Formula	Space group	Case	Functional	Result
Sc8RuAg2	C2/m	(100) surface	DFT (r2SCAN)	surface energy γ 1.21 J/m²
AlYCaSiO6	Pc, no. 7	-	Boltzmann equation in r²SCAN	proportion of κL due to wave-like phonon tunnelling at 300 K (Boltzmann equation, r2SCAN) 16.63 %; κL,max/κL,min at 300 K (r2SCAN, BTE) 1.15; r2SCAN BTE phonon thermal conductivity κph in the direction of poorest heat conduction at 300 K 5.33 W/(m·K); mean ratio of phonon line width to phonon frequency at 300 K (DFT-BTE, r2SCAN) 2.44 %; Tr(κL)/3 (r2SCAN, T = 300 K) 5.79 W/(m·K)
In4ZrMg2	I4/mmm, no. 139	-	DFT (r2SCAN)	ratio of the second-largest to the largest principal plasma energy 1; α_sol (flat surface) 27 %; light transmittance τv of a layer of thickness 10 nm under daylight illumination 12 %; plasmonic quality factor −ε1/ε2 at 633 nm 0.44; spectral reflectance at 633 nm 70 %; ΔR between polarizations at 633 nm 5 points
K3DySb2O6	P-3m1	-	DFT (r2SCAN)	formation enthalpy -2.19 eV/atom